When the recoil ejection of Cl from the surface of initially bare amorphous InGaZnO4, then with 0.9 HCl per nm² added (4.865 eV primary knock-on atom Cl in the topmost position, 2 Cl–Zn bonds to the slab, directed along the normal toward vacuum, 1.16 nm² cell, 0 K, one simulation) is calculated with r²SCAN molecular dynamics (remark: the fragment may still share charge with the slab where its flight was stopped; a learned potential made the glass), the normal kinetic energy of the Cl atom at 10.3 fs is 4.22 eV, the normal kinetic energy of the Cl atom at 22.3 fs is 3.11 eV, the normal kinetic energy of the Cl atom at 34.3 fs is 2.28 eV, the normal kinetic energy of the Cl atom at 50.8 fs is 1.58 eV, the normal kinetic energy of the Cl atom at 68.8 fs is 1.16 eV and the normal kinetic energy of the Cl atom at 89.8 fs is 0.96 eV.

When the etch step (*O)3SiF + CHF3(g) → (*O)2SiF2 + *OCHF2 (CHF3 breaking the Si-O back bond) on a-SiO2 with 4.1 F atoms/nm² (attack on the 1.64 Å bond of the Si with pre-reaction bonds to F (1.56 Å) and O (1.61, 1.62, 1.64 Å), in a cell of 1.45 nm²) is calculated with r²SCAN+rVV10 (remark: one patch of a glass that a learned potential made; one site of one small amorphous model; the surface is metastable, as it has a lower form), the ZPE correction to E_a (adsorbed state → TS) is -0.05 eV, the ZPE(TS) − ZPE(separated reactants) is -0.03 eV, the change in zero-point energy upon adsorption, before reaction is 0.02 eV and the zero-point term in the energy of reaction, referenced to the separated reactants is 0.02 eV.

When rhombohedral (R3m) InGaZnO4 in which 4% of the Zn is replaced by Sb ([Sb] = 4.9×10²⁰ cm⁻³) (Ga/Zn layer-ordered crystal, periodic neutral dopants on C_s sites, pristine r2SCAN cell, no SOC) is calculated with TASK on r²SCAN geometries (remark: the same calculation in HSE06 missed its lab check), the Fermi level position with respect to the valence band edge (E_F − E_v) is 3.450 eV, the energy upshift ΔE of the fundamental absorption edge is 0.788 eV, the electron optical effective mass is 0.402 m_e and the unscreened plasma energy ħω_p is 1.30 eV.

When gaseous TiBr3 (name: titanium tribromide) is calculated with binary-encounter-Bethe (BEB) theory on G0W0 levels//ωB97X-D3(BJ) (remark: not checked against measurements), the maximum total electron-impact ionization cross section is 16.1 Å² and the electron energy at the peak of the ionisation cross section is 63 eV.

We ran harmonic transition-state theory on rev-vdW-DF2 on the reaction SiH3CH3* → CH3* + SiH3* on Si-terminated TaSi2(10-12) precovered with 7.9 CH3 per nm² (slab area 1.53 × 10⁻¹⁴ cm² per cell) (remark: this method missed its lab check on clean surfaces' barriers; the surface itself rearranges; the layer rearranges into a higher form than its reference, and a lower one may exist; the layer has a lower arrangement that the search missed; the barrier may be too high, as the path starts above the reactants' lowest state; counts from the reactant's rearranged layer; the top may be too high, as its layer is in a higher form than the reactant's; further bonds break past the saddle) and found that its log₁₀(k_−1/s⁻¹), reverse step, per site with θ = 1 for each reacting adsorbate, T = 300 °C is -4.1.

We ran LDA on rutile TiO2 with 2 Mg for Ti and 4 Sb for Ti in 12 formula units (lowest arrangement found, stress-free, space group Pmmn, the ideal rutile cell's axes a ≤ b, single domain at 0 K and fixed strain) (remark: the same calculation in r2SCAN+rVV10 missed its lab check; undoped rutile TiO2 comes out much too soft) and found that its effective dielectric constant along the b axis over a ±1 MV/cm field range is 32.6, its electric-field-induced polarisation in the b direction under 1 MV/cm is 2.80 μC cm⁻² and its W_st (1 MV/cm, E ∥ b) is 1.39 J/cm³.

We ran r²SCAN+rVV10 on BaZrO3 (perovskite, 8 f.u.) with Zr-for-Ba substitution (×1) and Ba vacancy (×1) (most favourable arrangement found, vanishing stress tensor, Pmm2, pseudocubic setting with a ≤ b ≤ c) (remark: not checked against measurements; includes local shifts around the defects) and found that its average a-axis polar displacement of zirconium atoms is 0.000 Å, its site-averaged Zr polar displacement δ_b is 0.000 Å and its average Zr polar off-centering along c is 0.171 Å.

When the reaction N2H4* → 2 NH2* on Ru(10-15) precovered with 1.8 PhEt per nm² (1.69 nm² cell, PhEt: ethylbenzene) is calculated with rev-vdW-DF2, the N–N separation in the transition state of the bond undergoing scission is 1.78 Å, the modulus of the imaginary harmonic frequency of the transition structure on a rigid slab is 488 cm⁻¹, the q_Bader(ads) at the TS is -0.09 e and the zero-point energy correction to the forward activation energy is -0.10 eV.

We ran r²SCAN-D4/SMD//B3LYP-D4 on the aqueous cleavage of the Si-Si bond of SiH2(OH)-SiH3 (a cluster model of silicon) by F⁻ with NH4⁺ (3 further explicit waters, etchant at 1 mol/L, its parts already together, an alternative to the lowest path found, associative path) (remark: this method missed its lab check) and found that its Δ‡G at 25 °C (greatest increase from the reactants or any preceding local minimum) is 65.1 kJ mol⁻¹.

When the reaction Ti(N(CH3)2)3(Cp)* → Ti(N(CH3)2)3* + (Cp)* on Si-terminated C54-TiSi2(111) precovered with 17.6 Ti per nm² (slab area 1.82 × 10⁻¹⁴ cm² per cell) is calculated with harmonic transition-state theory on optB88-vdW//rev-vdW-DF2 (remark: the same calculation in rev-vdW-DF2 missed its lab check on clean surfaces' barriers; the program warned about an electronic state; an adsorbed state may be short-lived; may be too fast, as any rise to the separated fragments isn't counted), the log10 k_fwd (s⁻¹) at 200 °C is 12.4, the log10 k_fwd (s⁻¹) at 300 °C is 12.5 and the log10 k_fwd (s⁻¹) at 400 °C is 12.6.

We ran RPBE on r²SCAN geometries on an interstitial Cd atom in VN (P-6m2) (remark: not checked against measurements; a structure wasn't relaxed in its final electronic state; it pushes an atom of V off its site) and found that its dissolution energy of Cd, referenced to bulk Cd is 15.16 eV.

We ran rev-vdW-DF2//r²SCAN+rVV10 on the reaction Hf(OCH3)2* + F* + CH3OH(g) → Hf(OCH3)3* + HF(g) at a top Hf atom (originally bonded to 6 F; already out on the surface, 6.3 Å from its lattice site) on fluorinated monoclinic HfO2(-111), with 18.3 F per nm² (in a rebuilt form of the surface, 1.31 nm² cell) (remark: not checked against measurements; includes a rearrangement of the surface; the surface has many rebuilt forms, and lower ones may exist; the surface is metastable, as it has a lower form) and found that its ΔE of ligand uptake is 0.18 eV.

We ran TASK on r²SCAN geometries on AlP (F-43m) at a substitutional Ge doping level of 7.6×10²⁰ cm⁻³ (P-site dopant fraction x = 3.12%) (neutral impurities periodically arranged on sites of -43m symmetry, undoped crystal's r2SCAN cell dimensions, no spin-orbit interaction) (remark: not checked against measurements; another form is close in energy, and other methods may prefer it; its carriers are neither clearly free nor bound) and found that its doping-induced energy shift of the lowest sublevel of the split minority-spin conduction band minimum is 0.004 eV, its spectral weight of the lowest component of the split conduction band minimum in the minority-spin channel is 33 %, its shift due to doping of the second-lowest minority-spin level arising from the splitting of the conduction band minimum (CBM) is 0.050 eV and its spectral weight of the second-lowest minority-spin level derived from the conduction-band edge is 66 %.

We ran r²SCAN on Hf diffusing by the vacancy mechanism in Ti3SiC2 (P63/mmc) (substitutional on the Si site, paired with V_Si) and found that its Bader charge of Hf in the lowest-energy configuration is 0.36 e, its Hf magnetic moment in the lowest-energy configuration is 0.16 Bohr magnetons, its relaxation volume Ω_rel of the lowest-energy state is 7.5 Å3, its minimum Hf-Ti distance in the ground state is 2.74 Å and its minimum Hf-Si distance in the ground state is 2.93 Å.

When an In atom (with a share of the trapped electrons; neighbours O at 2.17, 2.20, 2.23 and 2.37 Å; nearest metal In at 2.81 Å; 2.63 Å from the defect) at interstitial H (charge -1; as a hydroxyl; nearest metals In at 2.6 Å, In at 2.6 Å, In at 2.7 Å, Ga at 3.1 Å and In at 3.1 Å) in amorphous In-Ga-Zn oxide (In:Ga:Zn = 4:1:1) is calculated with HSE06 ΔSCF on r²SCAN geometries (remark: not checked against measurements; a learned potential made the glass; metals trap two of the electrons, and in HSE06 such forms are almost never as stable as charge +1; includes a lasting rearrangement of the glass; without the cell's charged background, about 0.2 eV higher per unit of positive charge), the ΔE_B(In 3d) with respect to the pristine-film In average is 0.43 eV.

When a Zn atom (bonded to 5 O; 2.51 Å from the defect) at an O vacancy holding one H (charge +1; as H on metal; the missing O was bonded to 1 In, 2 Ga and 1 Zn; nearest metals Ga at 1.9 Å, In at 2.4 Å, Zn at 2.5 Å, Ga at 2.6 Å and Ga at 3.5 Å) in amorphous In-Ga-Zn oxide (In:Ga:Zn = 3:2:1) is calculated with HSE06 on r²SCAN geometries (remark: such values missed their lab check; a learned potential made the glass), the ⁶⁷Zn quadrupole coupling constant (C_Q) is 26.1 MHz.